{"compound": "Cu2GaSe2I", "space_group": "Cmc2_1", "method": "r2SCAN+rVV10", "formation energy [eV per atom]": -0.41}
{"compound": "Na2Cr3As3", "space_group": "Pm", "method": "DFT (r2SCAN)", "formation energy [eV per atom]": -0.38}
{"compound": "MgNiBr4", "space_group": "R-3m", "method": "r2SCAN+rVV10", "formation energy [eV per atom]": -1.19}
{"compound": "Li3CuWO5", "space_group": "P-1", "method": "DFT (r2SCAN)", "formation energy [eV per atom]": -1.99}
{"compound": "Lu2WO6", "space_group": "Fddd", "method": "DFT (r2SCAN)", "formation energy [eV per atom]": -3.19}
{"compound": "ZrFeSi", "space_group": "Pnma", "method": "DFT (r2SCAN)", "formation energy [eV per atom]": -0.70}
{"compound": "Ba2SbO4", "space_group": "I4/mmm", "method": "r2SCAN+rVV10", "formation energy [eV per atom]": -2.44}
{"compound": "NaZnSiO3(OH)", "space_group": "P2_12_12_1", "method": "r2SCAN+rVV10", "formation energy [eV per atom]": -2.14}
{"compound": "Li2SnF6 (lithium hexafluorostannate)", "space_group": "Cmce", "method": "DFT (PBE)", "formation energy [eV per atom]": -2.71}
{"compound": "Li3Mo6S8", "space_group": "R3", "method": "DFT (r2SCAN)", "formation energy [eV per atom]": -1.00}
{"compound": "Cs2CrI3Br", "space_group": "Fmm2", "method": "r2SCAN+U", "formation energy [eV per atom]": -1.34}
{"compound": "FeS", "space_group": "R3m", "method": "r2SCAN+rVV10", "formation energy [eV per atom]": -0.45, "measured": "FeS (troilite, P-62c): formation enthalpy -100.96 kJ/mol, or -0.52319 eV/atom (298.15 K)"}
{"compound": "CsLuSe2", "space_group": "P6_3/mmc", "method": "DFT (PBE)", "formation energy [eV per atom]": -1.67}
{"compound": "Ca3P3N7", "space_group": "C222_1", "method": "DFT (r2SCAN)", "formation energy [eV per atom]": -1.12}
{"compound": "Mn2CoGe2", "space_group": "P2_1/m", "method": "DFT (r2SCAN)", "formation energy [eV per atom]": -0.14}
{"compound": "inverse spinel diiron nickel tetraoxide", "space_group": "P4_122", "method": "DFT (r2SCAN)", "formation energy [eV per atom]": -1.58, "measured": "NiFe2O4 (cubic, Fd-3m): formation enthalpy -1077 kJ/mol"}
{"compound": "CsCu2I3", "space_group": "Cmcm", "method": "DFT (PBE)", "formation energy [eV per atom]": -0.63}
{"compound": "URu3Si2", "space_group": "P6/mmm", "method": "DFT (PBE)", "formation energy [eV per atom]": -0.49}
{"compound": "CsGaS2-mC16", "method": "DFT (PBE)", "formation energy [eV per atom]": -1.07}
{"compound": "Heusler Ni2NbGa", "space_group": "Fm-3m", "method": "DFT (PBE)", "formation energy [eV per atom]": -0.35}
{"compound": "Lu2Mo3O12 (lutetium molybdate)", "space_group": "Fmm2", "method": "r2SCAN+D4", "formation energy [eV per atom]": -2.64}
{"compound": "LiLaMgIrO6", "space_group": "R3", "method": "DFT (r2SCAN)", "formation energy [eV per atom]": -2.17}
{"compound": "W2Ir3B5", "space_group": "Imm2", "method": "DFT (r2SCAN)", "formation energy [eV per atom]": -0.38}
{"compound": "CuFeBr4", "space_group": "P-42c", "method": "r2SCAN+U+rVV10", "formation energy [eV per atom]": -0.56}